- Ba3ZnO4 (R-3c): r2SCAN density ρ 6.03 g/cm3, energy above the convex hull of competing phases 27 meV atom⁻¹, crystal binding energy relative to isolated atoms 4.87 eV per atom
- ThHf$_{2}$O$_{6}$ (C2/m): HSE06 (remark: without LO-TO splitting) highest optical phonon frequency at Γ 734 1/cm